Computed values

formula & space group & functional & result \\
\hline
YScPtAu & P4mm & DFT (r2SCAN) & interband ε_2 at 3 eV 5.2; interband ε_2 at 5 eV 10 \\
hexagonal Hf6IrTe2 & #189 & DFT (r2SCAN) & interband ε_2 at 0.5 eV 35; interband ε_2 at 0.75 eV 51; interband ε_2 at 1 eV 29; interband ε_2 at 1.25 eV 27; interband ε_2 at 1.5 eV 35; interband ε_2 at 2 eV 21 \\
tetragonal B4Ca & #127 & DFT (r2SCAN) & interband ε_2 at 3 eV 5.2; interband ε_2 at 5 eV 7.9 \\
YSc3Ga4 & P4/mmm & DFT (r2SCAN) & interband ε_2 at 3 eV 16; interband ε_2 at 5 eV 8.2 \\
rhombohedral Hf2PS & #160 & DFT (r2SCAN) & interband ε_2 at 0.5 eV 36; interband ε_2 at 0.75 eV 37; interband ε_2 at 1 eV 35; interband ε_2 at 1.25 eV 26; interband ε_2 at 1.5 eV 27; interband ε_2 at 2 eV 22 \\
tetragonal Mo3Ta & #129 & DFT (r2SCAN) & interband ε_2 at 0.5 eV 44; interband ε_2 at 0.75 eV 60; interband ε_2 at 1 eV 40; interband ε_2 at 1.25 eV 36; interband ε_2 at 1.5 eV 34; interband ε_2 at 2 eV 28 \\
trigonal Al2EuSi2 & #164 & DFT (r2SCAN) & interband ε_2 at 0.5 eV 16; interband ε_2 at 0.75 eV 8.8; interband ε_2 at 1 eV 10; interband ε_2 at 1.25 eV 9.9; interband ε_2 at 1.5 eV 11; interband ε_2 at 2 eV 10 \\
tetragonal Ir4Mg3Ti & #123 & DFT (r2SCAN) & interband ε_2 at 0.5 eV 38; interband ε_2 at 0.75 eV 22; interband ε_2 at 1 eV 17; interband ε_2 at 1.25 eV 10; interband ε_2 at 1.5 eV 9.8; interband ε_2 at 2 eV 24 \\
orthorhombic CuRh5Zr6 & #71 & DFT (r2SCAN) & interband ε_2 at 3 eV 9.9; interband ε_2 at 5 eV 12 \\
orthorhombic AgCuZr2 & #51 & DFT (r2SCAN) & interband ε_2 at 0.5 eV 8.0; interband ε_2 at 0.75 eV 11; interband ε_2 at 1 eV 19; interband ε_2 at 1.25 eV 24; interband ε_2 at 1.5 eV 27; interband ε_2 at 2 eV 27 \\
orthorhombic CaGa3Ni & #63 & DFT (r2SCAN) & interband ε_2 at 3 eV 14; interband ε_2 at 5 eV 7.7 \\
tetragonal Hf3Si2 & #127 & DFT (r2SCAN) & interband ε_2 at 0.5 eV 52; interband ε_2 at 0.75 eV 42; interband ε_2 at 1 eV 25; interband ε_2 at 1.25 eV 18; interband ε_2 at 1.5 eV 18; interband ε_2 at 2 eV 19 \\
tetragonal MnScZr2 & #139 & DFT (r2SCAN) & interband ε_2 at 3 eV 11; interband ε_2 at 5 eV 6.2 \\
ErAu2 & I4/mmm & DFT (r2SCAN) & interband ε_2 at 3 eV 11; interband ε_2 at 5 eV 8.5 \\
orthorhombic In3Sc4Sn & #25 & DFT (r2SCAN) & interband ε_2 at 0.5 eV 43; interband ε_2 at 0.75 eV 24; interband ε_2 at 1 eV 22; interband ε_2 at 1.25 eV 17; interband ε_2 at 1.5 eV 17; interband ε_2 at 2 eV 15 \\
La2RhGe3 & P6/mmm & DFT (r2SCAN) & interband ε_2 at 3 eV 13; interband ε_2 at 5 eV 9.9 \\